DFT results

GaAl7Sb8 (space group P3m1), In substituting for Al (site 3 of 7), 1 in 21 by HSE06 (remark: doubtful: it includes the strain energy of another functional's geometry) => substitution energy 0.17 eV